Simulation summary

Crystal; System; Theory; Remark; Result
amorphous LaAlO3; reaction La-O + H2 → La-H + H-O of one molecule with one La-O bond, at one 2.5 Å bond picked as typical, with the attacked La bonded to 8 O, and the leaving O to 1 Al and 3 La at angles of 92°, 98° and 104° to the bond; PBE0-D3(BJ) on r2SCAN+rVV10 geometries; a learned potential made the glass; "computed gamma-point energy gap of the simulation cell before exposure to the molecule 5.87 eV; computed Γ-point band gap of the supercell in the pre-reaction complex 5.99 eV; computed supercell band gap at Γ in the product state 5.87 eV"
non-crystalline Hf2Si2O5N2; reaction Hf-O + H2 → Hf-H + H-O of one molecule with one Hf-O bond, local geometry of one bond selected for a low transition state: length 2.21 Å, Hf–O–Hf angles involving it 99° and 137°, 6 O nearest neighbours at the attacked Hf, 3 Hf at the leaving O; PBE0-D3(BJ) on r2SCAN+rVV10 geometries; a learned potential made the glass; "computed gamma-point energy gap of the simulation cell before exposure to the molecule 4.85 eV; computed Γ-point band gap of the supercell in the pre-reaction complex 4.89 eV"
amorphous Al3O3N; reaction Al-O + H2 → Al-H + H-O of one molecule with one Al-O bond, at one 1.76 Å bond picked as typical, with the attacked Al bonded to 2 O and 2 N, and the leaving O to 3 Al at angles of 93° and 137° to the bond; PBE0-D3(BJ) on r2SCAN+rVV10 geometries; a learned potential made the glass; "computed gamma-point energy gap of the simulation cell before exposure to the molecule 5.47 eV; computed Γ-point band gap of the supercell in the pre-reaction complex 5.57 eV"
non-crystalline InGaZnO4; reaction In-O + HBr → In-Br + H-O of one molecule with one In-O bond, single representative site, r(In–O) = 2.19 Å, 6 O on the attacked In, 4 In on the leaving O, angles to the bond 108°/112°/139°; PBE0-D3(BJ) on r2SCAN+rVV10 geometries; "a learned potential made the glass; the molecule falls apart with no barrier; the attacked bond doesn't fully break"; computed supercell band gap at Γ in the product state 2.82 eV